Relaxed structures from a DFT study of Sn on Cd's site in Mg3CdTe4 (P-43m)

They can include metastable forms and reference structures, such as a clean host or a free molecule. Learned potentials proposed many of the starting structures, and made any amorphous part.

A periodic cell (Cd5Mg18SnTe24, charge +2), relaxed in r2SCAN+rVV10:
48
Lattice="6.4584 -6.4584 6.4584 6.4584 -6.4584 -6.4584 6.4584 12.9167 0" pbc="T T T"
Sn 12.916 6.456 -6.454
Te 8.069 -4.849 -4.85
Te 11.299 4.851 -4.851
Te 11.273 -1.661 -4.821
Te 8.1 1.662 -4.82
Mg 9.688 0.001 -3.259
Mg 9.741 -6.519 -3.19
Mg 6.4 -3.17 -3.194
Mg 12.97 3.174 -3.195
Mg 9.63 6.522 -3.191
Te 11.257 -4.806 -1.651
Te 8.113 -1.647 -1.664
Te 11.261 1.648 -1.662
Te 8.115 4.807 -1.655
Te 11.303 -11.305 -1.6
Te 4.817 -4.813 -1.636
Te 14.516 -1.618 -1.616
Te 4.856 1.617 -1.616
Te 14.554 4.815 -1.637
Te 8.067 11.304 -1.604
Mg 16.091 -3.273 -0.079
Mg 3.281 3.271 -0.078
Cd 6.457 -6.458 -0.001
Cd 12.908 -6.4 -0.003
Mg 9.694 -3.211 0.003
Cd 6.512 -0.018 -0.002
Cd 12.863 0.016 -0.001
Mg 9.677 3.213 -0.001
Cd 6.467 6.398 -0.005
Mg 9.645 -9.638 0.079
Mg 9.725 9.641 0.078
Te 11.273 -8.059 1.643
Te 8.087 -4.825 1.619
Te 4.844 -1.647 1.641
Te 11.272 -1.626 1.641
Te 8.099 1.63 1.64
Te 14.525 1.651 1.642
Te 11.283 4.827 1.616
Te 8.097 8.062 1.642
Mg 9.722 -6.371 3.206
Mg 6.541 -3.187 3.204
Mg 12.907 -3.217 3.219
Mg 9.684 0.001 3.23
Mg 6.463 3.218 3.22
Mg 12.825 3.188 3.203
Mg 9.646 6.371 3.204
Te 8.077 -1.609 4.851
Te 11.294 1.607 4.851

A periodic cell (Cd5Mg18SnTe24), relaxed in r2SCAN+rVV10:
48
Lattice="6.4584 -6.4584 6.4584 6.4584 -6.4584 -6.4584 6.4584 12.9167 0" pbc="T T T"
Te 11.323 -1.582 -4.817
Te 8.092 1.609 -4.796
Te 8.25 -4.67 -4.664
Te 11.187 4.719 -4.728
Mg 9.751 -6.45 -3.172
Mg 6.472 -3.17 -3.177
Mg 12.909 -3.217 -3.228
Mg 9.711 0.003 -3.208
Mg 12.933 3.205 -3.197
Mg 9.666 6.47 -3.205
Te 14.577 -1.651 -1.653
Te 8.087 -8.067 -1.639
Te 4.851 -4.829 -1.648
Te 11.331 -4.816 -1.592
Te 8.106 -1.594 -1.595
Te 11.299 1.629 -1.609
Te 4.809 1.662 -1.65
Te 8.079 4.828 -1.633
Mg 9.664 -9.658 -0.007
Cd 12.967 -6.481 0.001
Cd 6.465 -6.449 0.003
Mg 16.118 -3.274 0.002
Mg 3.276 -3.228 -0.024
Mg 9.691 -3.231 -0.004
Sn 0.031 0.03 -0.008
Cd 12.934 -0.041 -0.022
Cd 6.462 0.066 -0.009
Mg 9.691 3.244 -0.013
Mg 3.28 3.288 0.01
Cd 6.457 6.494 -0.035
Te 11.312 -8.108 1.606
Te 8.099 -4.816 1.63
Te 4.825 -1.586 1.601
Te 11.288 -1.64 1.626
Te 14.565 1.608 1.598
Te 8.097 1.673 1.636
Te 11.276 4.838 1.618
Te 8.08 8.136 1.584
Mg 9.734 -6.45 3.175
Mg 6.462 -3.179 3.173
Mg 12.92 -3.222 3.218
Mg 9.684 0.003 3.194
Mg 12.896 3.18 3.152
Mg 9.629 6.464 3.159
Te 14.651 4.704 4.66
Te 11.161 8.211 4.669
Te 8.117 -1.641 4.801
Te 11.263 1.64 4.792

A periodic cell (Cd5Mg18SnTe24, charge -2), relaxed in r2SCAN+rVV10 with forces of up to 0.11 eV/Å left:
48
Lattice="6.4584 -6.4584 6.4584 6.4584 -6.4584 -6.4584 6.4584 12.9167 0" pbc="T T T"
Sn 13.336 5.989 -5.654
Te 11.285 -1.534 -4.811
Te 8.338 -4.418 -4.635
Te 10.863 4.483 -4.6
Mg 9.21 -6.835 -3.567
Mg 13.3 3.68 -3.535
Mg 12.79 -3.278 -3.22
Mg 6.493 -3.101 -3.154
Mg 9.746 0.148 -3.199
Mg 9.628 6.442 -3.175
Te 11.139 -4.993 -1.781
Te 4.905 -4.871 -1.67
Te 14.465 -1.648 -1.697
Te 4.806 1.678 -1.654
Te 11.453 1.78 -1.735
Te 8.156 -1.503 -1.584
Te 8.018 4.82 -1.582
Te 8.158 -8.143 -1.342
Cd 12.779 -6.476 -0.077
Mg 9.726 -3.29 -0.102
Mg 15.983 -3.305 -0.087
Mg 3.282 -3.236 -0.05
Cd 12.861 0.042 -0.063
Mg 9.762 3.228 -0.081
Mg 3.265 3.385 -0.069
Cd 6.474 0.094 0.014
Mg 16.265 3.059 0.041
Cd 6.434 6.524 0.012
Cd 6.465 -6.439 0.104
Te 14.438 -4.908 1.592
Te 11.27 -1.652 1.576
Te 4.881 -1.63 1.564
Te 8.112 1.727 1.622
Te 8.162 8.07 1.575
Te 11.266 -8.108 1.667
Te 8.103 -4.742 1.652
Te 14.525 1.58 1.659
Te 11.23 4.837 1.658
Mg 9.657 -6.444 3.21
Mg 12.92 -3.215 3.188
Mg 9.66 -0.004 3.151
Mg 12.912 3.244 3.196
Mg 6.354 -3.247 3.259
Mg 9.685 6.517 3.283
Te 14.617 4.748 4.749
Te 8.056 -1.589 4.758
Te 11.243 1.632 4.774
Te 11.345 8.012 4.83

A periodic cell (Cd5Mg18SnTe24, charge -2, atomic moments summing to 0.8 μB), relaxed in r2SCAN+rVV10 with forces of up to 0.15 eV/Å left:
48
Lattice="6.4584 -6.4584 6.4584 6.4584 -6.4584 -6.4584 6.4584 12.9167 0" pbc="T T T"
Sn 6.801 -6.102 -5.213
Te 11.108 4.574 -4.871
Te 8.069 1.527 -4.842
Te 8.845 -4.018 -4.508
Mg 9.389 -6.486 -3.363
Mg 6.419 -3.448 -3.338
Mg 12.754 -3.248 -3.253
Mg 9.792 6.397 -3.301
Mg 9.655 -0.11 -3.226
Mg 12.838 3.223 -3.233
Te 14.491 -1.676 -1.705
Te 4.851 1.618 -1.718
Te 8.105 4.845 -1.68
Te 11.237 -4.962 -1.622
Te 7.968 -1.641 -1.591
Te 11.243 1.566 -1.615
Te 14.495 4.745 -1.567
Te 11.231 8.059 -1.57
Mg 3.474 3.516 -0.25
Mg 16.046 -3.361 -0.113
Mg 9.645 -3.278 -0.07
Mg 3.192 -3.104 -0.071
Mg 16.195 3.115 -0.065
Cd 6.649 6.67 -0.066
Cd 12.854 -6.549 0.027
Cd 6.432 0.028 0.047
Cd 12.942 -0.03 0
Mg 9.681 3.247 -0.031
Cd 12.903 6.44 0.038
Te 5.021 5.066 1.529
Te 8.079 -4.825 1.648
Te 11.267 -1.688 1.585
Te 14.571 1.586 1.635
Te 8.059 1.705 1.631
Te 11.255 4.801 1.65
Te 11.228 -8.175 1.653
Te 4.774 -1.593 1.657
Te 8.186 8.204 1.682
Mg 9.679 0.009 3.13
Mg 6.337 -3.292 3.236
Mg 12.956 -3.248 3.176
Mg 13.013 3.283 3.227
Mg 9.611 -6.546 3.256
Mg 9.726 6.502 3.277
Te 8.05 -1.592 4.706
Te 11.304 1.621 4.716
Te 14.429 4.919 4.898
Te 11.373 7.97 4.895

A periodic cell (Cd5Mg18SnTe24, charge -1, atomic moments summing to 0.4 μB), relaxed in r2SCAN+rVV10:
48
Lattice="6.4584 -6.4584 6.4584 6.4584 -6.4584 -6.4584 6.4584 12.9167 0" pbc="T T T"
Te 11.462 4.999 -4.995
Te 8.147 1.669 -4.795
Te 8.238 -4.681 -4.472
Mg 12.816 3.305 -3.313
Mg 9.778 6.362 -3.313
Mg 12.867 -3.241 -3.231
Mg 9.704 -0.023 -3.235
Mg 6.46 3.227 -3.225
Mg 9.731 -6.535 -3.111
Mg 6.391 -3.177 -3.117
Te 17.456 1.752 -1.792
Te 8.22 10.998 -1.807
Te 11.281 1.638 -1.653
Te 8.115 4.823 -1.661
Te 11.317 -4.845 -1.567
Te 14.532 -1.708 -1.624
Te 8.088 -1.587 -1.585
Te 4.818 1.64 -1.634
Te 14.498 4.778 -1.606
Te 11.249 8.045 -1.608
Cd 6.44 6.445 -0.055
Mg 9.668 -3.243 0.003
Cd 6.437 0.032 0.026
Cd 12.913 -0.025 -0.049
Mg 3.15 3.15 0.022
Mg 9.677 3.215 -0.015
Cd 12.906 6.445 -0.01
Cd 12.982 -6.443 0.051
Mg 16.241 -3.137 0.093
Mg 16.083 3.239 0.074
Mg 9.694 9.622 0.066
Te 11.295 -8.07 1.636
Te 8.073 -4.839 1.629
Te 4.835 -1.637 1.644
Te 11.271 -1.64 1.632
Te 14.53 1.544 1.633
Te 8.084 1.649 1.65
Te 4.819 4.812 1.593
Te 11.26 4.806 1.635
Te 8.004 8.072 1.623
Mg 9.658 -0.02 3.23
Mg 12.854 3.12 3.181
Mg 9.57 6.399 3.183
Mg 9.644 -6.465 3.265
Mg 6.447 -3.281 3.278
Te 8.079 -1.643 4.839
Te 11.214 1.618 4.834
Sn 7.124 -5.799 5.818

A periodic cell (Cd5Mg18SnTe24, charge +1, atomic moments summing to 0.6 μB), relaxed in r2SCAN+rVV10:
48
Lattice="6.4584 -6.4584 6.4584 6.4584 -6.4584 -6.4584 6.4584 12.9167 0" pbc="T T T"
Sn 6.472 -6.435 -6.444
Te 11.299 -1.626 -4.812
Te 8.091 1.641 -4.804
Te 11.225 4.776 -4.772
Te 8.17 -4.741 -4.741
Mg 9.742 -6.485 -3.174
Mg 6.429 -3.163 -3.18
Mg 9.694 0.004 -3.236
Mg 12.944 3.186 -3.196
Mg 9.642 6.493 -3.194
Te 11.222 -11.217 -1.691
Te 4.832 -4.822 -1.641
Te 11.289 -4.805 -1.616
Te 8.112 -1.621 -1.626
Te 14.534 -1.629 -1.622
Te 4.834 1.633 -1.624
Te 11.271 1.637 -1.633
Te 8.095 4.81 -1.636
Te 14.541 4.83 -1.638
Cd 6.456 -6.453 0.004
Cd 12.927 -6.435 0.009
Mg 3.27 -3.263 0.038
Mg 16.1 -3.266 -0.038
Mg 9.69 -3.219 0.011
Cd 6.487 0.015 0.006
Cd 12.887 -0.002 0.004
Mg 9.681 3.223 0.003
Mg 3.284 3.28 -0.033
Mg 16.102 3.27 0.042
Cd 6.469 6.443 -0.008
Te 11.282 -8.08 1.631
Te 8.086 -4.82 1.629
Te 4.829 -1.621 1.63
Te 11.274 -1.632 1.647
Te 8.097 1.645 1.649
Te 14.538 1.635 1.633
Te 11.277 4.83 1.624
Te 8.093 8.09 1.629
Mg 9.716 -6.412 3.202
Mg 6.5 -3.183 3.2
Mg 12.906 -3.224 3.228
Mg 9.681 0 3.23
Mg 6.46 3.227 3.231
Mg 12.856 3.19 3.199
Mg 9.646 6.412 3.203
Te 8.091 -1.622 4.838
Te 11.278 1.62 4.837
Te 14.601 4.763 4.766

A periodic cell (Cd5Mg18SnTe24), relaxed in r2SCAN+rVV10 with forces of up to 0.13 eV/Å left:
48
Lattice="6.4584 -6.4584 6.4584 6.4584 -6.4584 -6.4584 6.4584 12.9167 0" pbc="T T T"
Te 8.112 1.551 -4.798
Te 8.294 -4.689 -4.669
Te 11.202 4.618 -4.702
Mg 9.78 -6.477 -3.18
Mg 6.501 -3.195 -3.186
Mg 9.748 -0.033 -3.205
Mg 12.977 3.142 -3.174
Mg 6.504 3.187 -3.233
Mg 9.705 6.406 -3.209
Te 4.831 -4.821 -1.66
Te 4.838 1.626 -1.655
Te 8.074 -8.052 -1.641
Te 11.362 -4.846 -1.59
Te 14.602 -1.656 -1.621
Te 8.135 -1.625 -1.591
Te 11.333 1.579 -1.582
Te 8.116 4.782 -1.625
Cd 12.944 -6.527 0.027
Cd 6.448 -6.428 -0.006
Mg 9.73 -3.256 0.004
Mg 16.13 -3.332 -0.01
Mg 3.253 -3.221 -0.017
Cd 12.966 -0.05 0.041
Cd 6.495 0.043 -0.015
Mg 9.732 3.21 0.003
Mg 3.323 3.263 0.003
Mg 16.103 3.258 -0.02
Cd 6.48 6.449 -0.046
Sn 12.839 -12.795 0.052
Te 11.282 -8.138 1.641
Te 8.121 -4.841 1.626
Te 4.854 -1.602 1.582
Te 8.135 1.634 1.644
Te 14.6 1.608 1.646
Te 4.908 4.838 1.647
Te 11.317 4.815 1.627
Te 8.097 8.086 1.57
Te 11.318 -1.678 1.652
Mg 9.7 -6.48 3.226
Mg 6.497 -3.188 3.155
Mg 9.704 -0.04 3.214
Mg 6.505 3.213 3.247
Mg 12.937 3.203 3.214
Mg 9.653 6.428 3.154
Te 4.66 -4.654 4.6
Te 8.123 -1.668 4.825
Te 11.295 1.602 4.787
Te 14.554 4.81 4.807

A periodic cell (Cd5Mg18SnTe24, charge -2), relaxed in r2SCAN+rVV10 with forces of up to 0.13 eV/Å left:
48
Lattice="6.4584 -6.4584 6.4584 6.4584 -6.4584 -6.4584 6.4584 12.9167 0" pbc="T T T"
Te 11.362 4.903 -4.9
Te 8.148 1.664 -4.813
Te 8.286 -4.635 -4.442
Mg 9.715 -0.066 -3.297
Mg 12.81 3.25 -3.295
Mg 9.747 6.383 -3.291
Mg 9.75 -6.569 -3.163
Mg 6.368 -3.153 -3.166
Mg 6.528 3.263 -3.239
Te 17.436 1.8 -1.797
Te 8.288 11.007 -1.778
Te 14.514 -1.715 -1.662
Te 11.27 1.589 -1.655
Te 11.332 -4.85 -1.612
Te 8.074 -1.564 -1.614
Te 4.985 1.645 -1.63
Te 14.5 4.756 -1.633
Te 8.112 4.864 -1.625
Te 11.234 8.074 -1.622
Mg 2.881 2.899 -0.312
Mg 9.694 -3.217 -0.089
Cd 12.892 6.435 -0.089
Cd 12.927 -0.039 -0.041
Mg 9.697 3.226 -0.038
Cd 6.373 6.403 0.024
Mg 9.655 -9.633 0.099
Cd 12.889 -6.445 0.118
Mg 3.281 -3.264 0.125
Mg 16.212 -3.16 0.063
Cd 6.434 -0.047 0.114
Te 8.096 -4.827 1.482
Te 4.694 4.711 1.485
Te 11.271 -1.65 1.63
Te 14.529 1.564 1.622
Te 8.105 1.682 1.628
Te 11.283 4.819 1.63
Te 8.005 8.053 1.619
Te 11.189 -7.974 1.732
Te 4.951 -1.75 1.764
Mg 9.71 0.06 3.203
Mg 6.363 3.246 3.152
Mg 12.912 3.176 3.205
Mg 9.595 6.416 3.199
Mg 9.469 -6.206 3.465
Mg 6.743 -3.502 3.519
Te 8.091 -1.458 4.827
Te 11.273 1.654 4.831
Sn 7.071 -5.826 5.888

A periodic cell (Cd11Mg36SnTe48, charge +2), relaxed in r2SCAN+rVV10:
96
Lattice="6.4584 12.9167 6.4584 6.4584 6.4584 -12.9167 -6.4584 12.9167 -6.4584" pbc="T T T"
Te 1.62 20.99 -17.753
Mg 3.239 12.914 -16.133
Mg 0.077 16.093 -16.087
Mg 3.287 19.291 -16.086
Te 4.813 14.568 -14.56
Te 4.812 21.014 -14.56
Te 1.624 17.747 -14.526
Te 4.827 27.45 -14.544
Sn 6.457 6.467 -12.914
Cd 0.001 12.925 -12.906
Mg 3.236 16.143 -12.897
Mg -3.22 16.157 -12.911
Cd -0.002 19.378 -12.867
Mg 3.222 22.593 -12.904
Cd 6.456 25.791 -12.917
Mg 3.172 9.745 -12.838
Te 4.835 11.303 -11.293
Te 1.63 14.55 -11.278
Te 8.102 14.567 -11.27
Te -1.644 17.734 -11.266
Te 4.821 17.749 -11.28
Te 1.636 21.011 -11.267
Te 8.102 21.018 -11.27
Te 4.818 24.189 -11.279
Te 8.085 27.447 -11.285
Mg 0.001 9.698 -9.675
Mg 3.227 12.929 -9.678
Mg -3.176 12.989 -9.736
Mg 6.441 16.143 -9.696
Mg 0.013 16.158 -9.685
Mg 9.628 19.294 -9.743
Mg 3.218 19.366 -9.68
Mg 6.443 22.596 -9.683
Mg 3.226 25.819 -9.69
Mg 3.175 6.531 -9.629
Mg 6.381 9.743 -9.63
Te 4.829 8.084 -8.074
Te 1.649 11.274 -8.1
Te 8.102 11.269 -8.103
Te -1.617 14.542 -8.084
Te 4.827 14.553 -8.094
Te 1.627 17.744 -8.076
Te 8.07 17.749 -8.084
Te 4.809 21.012 -8.096
Te 11.294 20.993 -8.076
Te 1.637 24.192 -8.099
Te 8.093 24.19 -8.094
Te 4.816 27.477 -8.106
Cd 0.008 6.466 -6.453
Cd 0.049 12.92 -6.457
Cd 6.457 12.92 -6.467
Mg 3.228 16.143 -6.463
Mg 9.631 16.095 -6.535
Mg -3.173 16.202 -6.533
Cd -0.01 19.379 -6.458
Cd 6.41 19.376 -6.457
Mg 3.219 22.601 -6.465
Mg -3.173 9.633 -6.375
Mg 3.23 9.698 -6.442
Te 1.635 8.091 -4.825
Te -1.611 11.289 -4.831
Te 4.839 11.285 -4.83
Te 1.647 14.554 -4.819
Te 8.112 14.562 -4.822
Te -1.646 17.727 -4.813
Te 4.814 17.734 -4.819
Te 11.307 17.762 -4.845
Te 1.634 21.02 -4.802
Te 8.075 21.002 -4.828
Te 4.81 24.193 -4.816
Mg 0.074 3.286 -3.281
Mg -0.08 22.553 -3.281
Mg 3.236 6.471 -3.228
Mg 0.018 9.684 -3.219
Mg 6.451 9.684 -3.227
Mg 3.235 12.907 -3.238
Mg 0.011 16.135 -3.234
Mg 6.448 16.142 -3.237
Mg 3.224 19.361 -3.228
Te 1.622 4.844 -1.622
Te 4.82 8.094 -1.628
Te 1.637 11.29 -1.635
Te 4.819 14.554 -1.646
Te 1.636 17.731 -1.638
Te 8.098 17.734 -1.645
Te 4.808 21.019 -1.638
Te 1.61 24.218 -1.604
Cd 0.001 6.512 0.003
Mg 3.22 9.685 -0.013
Cd -0.001 12.905 0.001
Cd 6.457 12.917 -0.044
Mg 3.232 16.138 -0.012
Te 4.83 11.291 1.615
Te 8.086 14.544 1.621
Te 4.82 17.732 1.638
Mg 3.219 6.456 3.22

A periodic cell (Cd11Mg36SnTe48), relaxed in r2SCAN+rVV10:
96
Lattice="6.4584 12.9167 6.4584 6.4584 6.4584 -12.9167 -6.4584 12.9167 -6.4584" pbc="T T T"
Te 1.768 21.154 -17.599
Mg 0.003 16.111 -16.11
Te 1.64 17.738 -14.552
Cd 0.005 12.921 -12.919
Mg 3.231 16.138 -12.914
Cd 0.004 19.38 -12.921
Mg 3.233 22.612 -12.912
Te 4.823 11.271 -11.285
Te 1.638 14.547 -11.281
Te -1.632 17.74 -11.289
Te 4.827 17.731 -11.285
Te 1.639 21.012 -11.283
Te 4.825 24.209 -11.281
Mg 3.196 6.459 -9.653
Mg 3.227 12.911 -9.69
Mg 0 16.142 -9.697
Mg 6.455 16.134 -9.69
Mg 3.233 19.37 -9.695
Mg 6.458 22.608 -9.694
Mg 3.226 25.833 -9.683
Mg 6.455 9.733 -9.638
Te 4.818 8.096 -8.093
Te 1.63 11.282 -8.094
Te 8.093 11.318 -8.058
Te 4.815 14.548 -8.097
Te -1.643 14.552 -8.1
Te 1.642 17.727 -8.111
Te 8.093 17.731 -8.097
Te 4.829 21.005 -8.106
Te 1.633 24.195 -8.096
Te 8.078 24.221 -8.106
Te 4.813 27.454 -8.072
Mg 3.227 3.232 -6.461
Cd 0.003 6.466 -6.465
Mg 3.221 9.688 -6.456
Sn -6.431 12.932 -6.455
Cd -0.005 12.922 -6.46
Mg 3.229 16.145 -6.461
Mg 9.65 16.108 -6.457
Mg -3.186 16.186 -6.456
Cd 0.016 19.375 -6.49
Cd 6.463 19.375 -6.464
Mg 3.238 22.602 -6.472
Mg 9.653 22.636 -6.465
Cd 6.438 12.926 -6.44
Te 1.653 20.985 -4.862
Te 4.849 24.187 -4.85
Te 1.636 8.09 -4.824
Te -1.642 11.281 -4.831
Te 4.812 11.275 -4.821
Te 8.069 14.538 -4.805
Te 1.634 14.554 -4.825
Te 4.829 17.738 -4.831
Te -1.6 17.775 -4.826
Te 8.104 21.006 -4.829
Te 11.174 17.634 -4.717
Mg -0.006 22.557 -3.29
Mg 3.269 25.834 -3.279
Mg 3.227 6.452 -3.236
Mg -0.003 9.681 -3.239
Mg 6.457 9.687 -3.234
Mg -3.184 12.916 -3.187
Mg 3.222 12.914 -3.231
Mg 6.449 16.146 -3.224
Mg 0.005 16.153 -3.229
Mg -3.229 19.373 -3.229
Mg 3.237 19.373 -3.24
Mg 6.466 22.602 -3.24
Te 1.746 24.08 -1.779
Te 4.82 8.089 -1.65
Te 4.851 20.994 -1.657
Te 1.635 4.811 -1.639
Te -1.637 8.09 -1.641
Te 1.63 11.272 -1.644
Te 4.814 14.548 -1.637
Te -1.606 14.561 -1.609
Te 1.639 17.749 -1.64
Te 8.074 17.733 -1.619
Te -1.638 21.019 -1.642
Cd -0.003 6.448 -0.007
Mg 3.222 9.674 -0.014
Cd 0.005 12.903 0
Cd 6.457 12.916 -0.005
Mg 3.227 16.15 -0.006
Cd 0.002 19.383 -0.004
Mg 3.263 22.572 -0.018
Te 1.632 8.083 1.63
Te 4.815 11.273 1.62
Te 1.615 14.558 1.611
Te 8.094 14.552 1.63
Te 4.817 17.765 1.61
Te 1.64 21.024 1.63
Mg 3.19 12.906 3.185
Mg 6.458 16.18 3.184
Mg 3.228 19.377 3.22
Te 4.708 14.664 4.7

A periodic cell (Cd11Mg36SnTe48, charge -1, atomic moments summing to 0.4 μB), relaxed in r2SCAN+rVV10:
96
Lattice="6.4584 12.9167 6.4584 6.4584 6.4584 -12.9167 -6.4584 12.9167 -6.4584" pbc="T T T"
Te 1.763 21.166 -17.406
Mg 3.222 25.803 -16.124
Mg 3.258 19.328 -16.036
Te 4.801 14.54 -14.534
Te 1.603 17.698 -14.517
Te 4.85 21.01 -14.498
Te 4.78 27.454 -14.525
Mg 3.143 9.718 -12.851
Cd 6.443 12.918 -12.892
Mg 3.202 16.122 -12.892
Cd 6.453 19.348 -12.892
Cd -0.013 19.368 -12.909
Mg 3.225 22.601 -12.887
Cd 6.454 25.848 -12.902
Te 1.619 14.534 -11.255
Te 8.087 14.543 -11.254
Te -1.648 17.725 -11.262
Te 4.812 17.713 -11.262
Te 1.625 20.997 -11.262
Te 8.063 21.011 -11.297
Te 4.818 24.202 -11.257
Te 4.81 11.28 -11.248
Te 8.072 27.453 -11.227
Mg 6.368 29.155 -9.771
Mg 3.206 12.905 -9.656
Mg -0.018 16.123 -9.668
Mg 6.445 16.126 -9.653
Mg 9.604 19.329 -9.711
Mg 3.227 19.364 -9.671
Mg 6.455 22.603 -9.667
Mg 3.227 25.849 -9.666
Mg 9.684 25.801 -9.681
Mg 6.404 9.737 -9.558
Te 11 21.151 -8.213
Te 4.774 8.065 -8.061
Te 1.619 11.262 -8.065
Te -1.636 14.53 -8.067
Te 4.798 14.542 -8.063
Te 1.634 17.714 -8.097
Te 8.074 17.704 -8.058
Te 4.817 21.004 -8.077
Te 1.633 24.195 -8.082
Te 8.059 24.222 -8.073
Te 4.821 27.508 -8.111
Te 8.077 11.323 -8.008
Sn -5.77 13.58 -7.112
Cd -0.014 19.336 -6.465
Cd 6.423 25.864 -6.472
Mg 3.217 9.672 -6.43
Cd -0.005 12.907 -6.433
Cd 6.468 12.974 -6.388
Mg -3.301 16.077 -6.435
Mg 3.218 16.146 -6.429
Mg 9.787 16.244 -6.362
Cd 6.469 19.379 -6.439
Mg 3.233 22.61 -6.433
Te 11.463 17.918 -4.99
Te 1.637 20.957 -4.863
Te 1.63 8.079 -4.798
Te -1.643 11.27 -4.797
Te 4.819 11.284 -4.805
Te 1.628 14.545 -4.795
Te 8.125 14.6 -4.795
Te -1.653 17.729 -4.836
Te 4.822 17.738 -4.804
Te 8.08 20.986 -4.763
Te 4.831 24.221 -4.826
Mg 9.784 19.28 -3.314
Mg -0.046 22.501 -3.273
Mg 3.211 6.436 -3.206
Mg -0.011 9.661 -3.212
Mg 6.454 9.684 -3.213
Mg 3.224 12.909 -3.206
Mg -0.023 16.153 -3.219
Mg 6.471 16.156 -3.204
Mg 3.222 19.372 -3.208
Mg 6.432 22.6 -3.219
Mg 3.189 25.816 -3.188
Te 1.785 23.894 -1.797
Te 1.612 4.827 -1.604
Te 4.816 8.082 -1.635
Te 1.627 11.26 -1.624
Te 4.816 14.556 -1.626
Te 1.624 17.736 -1.618
Te 8.132 17.743 -1.649
Te 4.852 20.97 -1.621
Mg 3.22 9.663 0.009
Cd 6.45 12.915 0.008
Mg 9.676 16.135 -0.001
Mg 3.235 16.156 0.025
Cd 6.49 19.343 -0.009
Mg 3.257 22.516 0.052
Te 4.81 11.268 1.634
Te 8.086 14.541 1.632
Te 4.855 17.741 1.64
Mg 6.449 16.095 3.284

A periodic cell (Cd11Mg36SnTe48, charge +1, atomic moments summing to 0.6 μB), relaxed in r2SCAN+rVV10:
96
Lattice="6.4584 12.9167 6.4584 6.4584 6.4584 -12.9167 -6.4584 12.9167 -6.4584" pbc="T T T"
Te 1.706 21.083 -17.665
Mg 0.036 16.101 -16.095
Te 1.63 17.745 -14.537
Mg 3.179 9.739 -12.879
Cd 0.005 12.925 -12.91
Mg 3.235 16.142 -12.906
Mg -3.226 16.152 -12.905
Cd 0.004 19.381 -12.893
Mg 3.23 22.606 -12.899
Te 4.829 11.291 -11.286
Te 1.635 14.552 -11.278
Te -1.634 17.742 -11.277
Te 4.823 17.743 -11.279
Te 1.638 21.014 -11.274
Te 4.822 24.203 -11.279
Mg 0.009 9.694 -9.685
Mg 3.226 12.923 -9.68
Mg -3.18 12.951 -9.734
Mg 6.449 16.139 -9.693
Mg 0.006 16.153 -9.689
Mg 3.226 19.372 -9.687
Mg 6.443 22.604 -9.69
Mg 3.223 25.821 -9.683
Mg 3.182 6.495 -9.637
Mg 6.421 9.745 -9.627
Te 11.219 21.071 -8.154
Te 4.827 8.09 -8.081
Te 1.639 11.283 -8.091
Te 8.107 11.297 -8.075
Te -1.627 14.547 -8.088
Te 4.82 14.556 -8.093
Te 1.637 17.738 -8.092
Te 8.079 17.742 -8.088
Te 4.82 21.008 -8.1
Te 1.632 24.193 -8.093
Te 8.082 24.205 -8.108
Te 4.807 27.464 -8.087
Cd 0.008 6.466 -6.453
Sn -6.448 12.925 -6.454
Cd 0.023 12.923 -6.455
Cd 6.442 12.923 -6.453
Mg 3.228 16.146 -6.458
Mg 9.636 16.098 -6.494
Mg -3.171 16.203 -6.492
Cd 0.006 19.38 -6.476
Cd 6.436 19.374 -6.461
Mg 3.23 22.6 -6.473
Mg -3.178 9.641 -6.421
Mg 3.226 9.695 -6.449
Te 1.638 8.094 -4.82
Te -1.621 11.288 -4.829
Te 4.825 11.281 -4.821
Te 8.088 14.547 -4.808
Te 1.642 14.555 -4.82
Te 4.824 17.736 -4.826
Te 11.226 17.687 -4.768
Te -1.617 17.756 -4.81
Te 1.649 21.004 -4.83
Te 8.085 21.002 -4.831
Te 4.828 24.186 -4.833
Mg 0.036 3.279 -3.278
Mg -0.038 22.555 -3.283
Mg -3.225 6.465 -3.224
Mg 3.236 6.463 -3.231
Mg 0.008 9.684 -3.223
Mg 6.457 9.687 -3.23
Mg -3.172 12.877 -3.171
Mg 3.229 12.914 -3.231
Mg 0.016 16.148 -3.229
Mg 6.443 16.142 -3.228
Mg 3.233 19.362 -3.235
Te 4.831 21.004 -1.651
Te 1.692 24.139 -1.693
Te 1.629 4.831 -1.629
Te -1.639 8.1 -1.638
Te 4.823 8.097 -1.637
Te 1.637 11.284 -1.635
Te 4.816 14.549 -1.638
Te -1.625 14.57 -1.624
Te 1.637 17.744 -1.636
Te 8.085 17.727 -1.631
Te -1.63 21.007 -1.63
Cd 0 6.479 0
Mg 3.223 9.68 -0.008
Cd 0.003 12.905 0.003
Cd 6.456 12.916 -0.023
Mg 3.227 16.145 -0.013
Cd 0 19.36 0
Te 1.637 8.096 1.639
Te 4.827 11.285 1.62
Te 8.085 14.543 1.628
Te 1.63 14.566 1.631
Te 4.81 17.747 1.625
Te 1.631 21.006 1.632
Mg 3.226 6.464 3.227
Mg 3.179 12.873 3.18
